Simulation summary

crystal; symmetry; method; result
Sr3Pt7Cu2; R-3m, rhombohedral; DFT (r2SCAN); "elastic constant (C11) 224 GPa; elastic constant (C12) 105 GPa; elastic constant (C13) 90.2 GPa; elastic constant (C33) 226 GPa; elastic constant (C44) 49.6 GPa; elastic constant (C14) 7.3 GPa"
Ba2IrAu; P21/m; DFT (r2SCAN); "elastic constant (C11) 44.5 GPa; elastic constant (C12) 28.2 GPa; elastic constant (C13) 26.1 GPa; elastic constant (C22) 91.1 GPa; elastic constant (C23) 30.4 GPa; elastic constant (C33) 60.3 GPa"
C8H10Br2MnN4O2; C2/c, monoclinic; r2SCAN+rVV10; "elastic constant (C44) 6.6 GPa; elastic constant (C55) 7.3 GPa; elastic constant (C66) 3.5 GPa; elastic constant (C15) 0.8 GPa; elastic constant (C25) -1.0 GPa; elastic constant (C35) -2.9 GPa"
Mn2ZnIn; P4/mmm, tetragonal; DFT (r2SCAN); "elastic constant (C11) 134 GPa; elastic constant (C12) 37.1 GPa; elastic constant (C13) 66.8 GPa; elastic constant (C33) 106 GPa; elastic constant (C44) 65.6 GPa; elastic constant (C66) 54.2 GPa"
Nb2RhZn; Pmmm, orthorhombic; DFT (r2SCAN); "elastic constant (C11) 325 GPa; elastic constant (C12) 139 GPa; elastic constant (C13) 104 GPa; elastic constant (C22) 292 GPa; elastic constant (C23) 154 GPa; elastic constant (C33) 318 GPa"
Ag5Au2Ga2; C2/m, monoclinic; DFT (r2SCAN); "elastic constant (C44) 35.9 GPa; elastic constant (C55) 16.7 GPa; elastic constant (C66) 38.0 GPa; elastic constant (C15) -15.6 GPa; elastic constant (C25) 1.0 GPa; elastic constant (C35) -4.4 GPa"
C2H8Ag2ClN5O3S2; P-1, triclinic; r2SCAN+rVV10; "elastic constant (C11) 36.1 GPa; elastic constant (C12) 15.9 GPa; elastic constant (C13) 19.0 GPa; elastic constant (C22) 23.1 GPa; elastic constant (C23) 18.9 GPa; elastic constant (C33) 40.8 GPa"
ZnInF6; R-3, rhombohedral; DFT (r2SCAN); "elastic constant (C11) 49.6 GPa; elastic constant (C12) -3.5 GPa; elastic constant (C13) 27.9 GPa; elastic constant (C33) 81.3 GPa; elastic constant (C44) 43.1 GPa; elastic constant (C14) -20.1 GPa"
Ba2Pd2Al3; C2/m, monoclinic; DFT (r2SCAN); elastic constant (C46) 5.3 GPa
Ba3SrMg8; P3m1; DFT (r2SCAN); "elastic constant (C11) 43.4 GPa; elastic constant (C12) 15.9 GPa; elastic constant (C13) 10.0 GPa; elastic constant (C33) 52.6 GPa; elastic constant (C44) 13.1 GPa; elastic constant (C14) 0.8 GPa"
AgBi6O4(AsO4)4; P-1, triclinic; DFT (r2SCAN); "elastic constant (C45) 7.4 GPa; elastic constant (C46) 3.3 GPa; elastic constant (C56) 8.9 GPa"
Sc4MgZnGa2; R-3m; DFT (r2SCAN); "elastic constant (C11) 160 GPa; elastic constant (C12) 45.8 GPa; elastic constant (C13) 23.0 GPa; elastic constant (C33) 181 GPa; elastic constant (C44) 38.7 GPa; elastic constant (C14) -23.2 GPa"
Na2CaP2S6·8H2O; C2/c; r2SCAN+rVV10; elastic constant (C46) 4.9 GPa
PtAu5Zn6; Immm, orthorhombic; DFT (r2SCAN); "elastic constant (C11) 199 GPa; elastic constant (C12) 141 GPa; elastic constant (C13) 87.3 GPa; elastic constant (C22) 149 GPa; elastic constant (C23) 134 GPa; elastic constant (C33) 188 GPa"
TiW3P4; Pm, monoclinic; DFT (r2SCAN); "elastic constant (C44) 95.8 GPa; elastic constant (C55) 180 GPa; elastic constant (C66) 173 GPa; elastic constant (C15) -4.1 GPa; elastic constant (C25) -2.0 GPa; elastic constant (C35) 1.7 GPa"
Ti5Pd6Al; Immm, orthorhombic; DFT (r2SCAN); "elastic constant (C44) 87.3 GPa; elastic constant (C55) 42.6 GPa; elastic constant (C66) 76.2 GPa"
SrMg4Ir; Pmma, orthorhombic; DFT (r2SCAN); "elastic constant (C44) 30.6 GPa; elastic constant (C55) 22.3 GPa; elastic constant (C66) 34.3 GPa"
C9H13ClN2O2; P-1; r2SCAN+rVV10; "elastic constant (C11) 18.8 GPa; elastic constant (C12) 5.7 GPa; elastic constant (C13) 6.8 GPa; elastic constant (C22) 20.9 GPa; elastic constant (C23) 10.1 GPa; elastic constant (C33) 28.3 GPa"
Ti2NiAs; P21/m, monoclinic; DFT (r2SCAN); elastic constant (C46) 10.1 GPa
CaCoRuGe2; I-4m2, tetragonal; DFT (r2SCAN); "elastic constant (C11) 189 GPa; elastic constant (C12) 73.5 GPa; elastic constant (C13) 73.9 GPa; elastic constant (C33) 132 GPa; elastic constant (C44) 58.1 GPa; elastic constant (C66) 74.9 GPa"
Sc6MoSb2; P-62m, hexagonal; DFT (r2SCAN); "elastic constant (C11) 140 GPa; elastic constant (C12) 52.7 GPa; elastic constant (C13) 49.3 GPa; elastic constant (C33) 112 GPa; elastic constant (C44) 58.6 GPa"
C4H10Cl3N2O2U; P-1, triclinic; r2SCAN+rVV10; "elastic constant (C11) 28.8 GPa; elastic constant (C12) 13.6 GPa; elastic constant (C13) 5.0 GPa; elastic constant (C22) 45.6 GPa; elastic constant (C23) 13.7 GPa; elastic constant (C33) 19.3 GPa"
C9H9F3N2O3S; P21; r2SCAN+rVV10; "elastic constant (C11) 18.1 GPa; elastic constant (C12) 16.4 GPa; elastic constant (C13) 11.6 GPa; elastic constant (C22) 22.4 GPa; elastic constant (C23) 13.8 GPa; elastic constant (C33) 27.3 GPa"
Ba2CoCuN; P4/mmm, tetragonal; DFT (r2SCAN); "elastic constant (C11) 99.5 GPa; elastic constant (C12) 27.2 GPa; elastic constant (C13) 14.2 GPa; elastic constant (C33) 207 GPa; elastic constant (C44) 16.9 GPa; elastic constant (C66) 17.1 GPa"